M-phase (P21/c) HfO2 (100) film with 6 layers of metal ions and vacuum on both sides, H2O adsorbed on both faces, 1 per 27 Å² on each by r²SCAN+rVV10 (remark: this method missed its lab check) => surface energy σ (mean of both faces, relative to the crystal and free H2O at 0 K) 0.97 J m-2, total-energy change on adsorption per H2O added to the pristine slab (negative if stabilizing) -2.097 eV
freestanding ZrO2 membrane with (010) faces and 6 cation layers, derived from the polar oIII polymorph (Pca2_1), polar direction c, strained -1.5% along both in-plane directions, no surface passivation by LDA on r²SCAN+rVV10 geometries (remark: not checked against measurements) => surface energy σ (mean of both faces, relative to the equally strained crystal) 2.02 J m-2, total energy minus that of the strain-free bulk P21/c structure 578.9 meV per cation, energy of the corresponding bulk at the same strain with respect to unstrained monoclinic (P21/c) bulk 33.2 meV per cation, absolute electrostatic potential energy difference between the vacuum regions on either side of the slab 0.00 eV
unsupported (001) nanosheet comprising 7 cationic layers of t-Hf0.5Zr0.5O2 (P42/nmc), Miller indices referred to a 3.6 × 3.6 × 5.2 Å cell, alternating Hf and Zr planes, clean surface by one-shot HSE06 on r²SCAN+rVV10 orbitals and geometries (remark: not checked against measurements) => surface energy σ (mean of both faces) 1.30 J m-2, energy with respect to the bulk monoclinic (P21/c) phase 421.9 meV per cation, bulk energy difference ΔE, parent phase minus monoclinic (P21/c) phase 125.5 meV per cation